PBEsol on HSE06 geometries run on monoclinic HfO2 [P21/c], N on O's site next to N on O's site, charge +1, spin 1/2, on the O site with 3 Hf at a mean 2.08 Å and the O site with 3 Hf at a mean 2.08 Å, about C1 symmetry finished: total net spin on hafnium atoms = 0.10 electrons, total net spin on nitrogen atoms = 0.79 electrons, total net spin on oxygen atoms = 0.11 electrons
r²SCAN-D4//PBE0-D3(BJ) run on gas-phase reaction Al(CH3)2Cp → AlCp + C2H6 (remark: not checked against measurements) finished: 298 K enthalpy of reaction = 67.8 kJ/mol
scalar-relativistic r²SCAN run on neutral Ge atom interacting with a neutral Au atom in vacuum, lowest electronic state found, spin-unrestricted finished: ⟨S^2⟩ at 0.8 Å separation = 0.76, ⟨S^2⟩ at 0.9 Å separation = 0.75, ⟨S^2⟩ at 1 Å separation = 3.76, ⟨S^2⟩ at 1.1 Å separation = 3.76, ⟨S^2⟩ at 1.2 Å separation = 0.75, ⟨S^2⟩ at 1.3 Å separation = 0.76
ωB97X-D3(BJ) run on gaseous HfCl4(OH2)⁻, doublet, anion of: aquatetrachlorohafnium finished: zero-point energy = 0.802 eV, lowest harmonic vibrational frequency = 47 cm-1, highest harmonic frequency = 3782 cm-1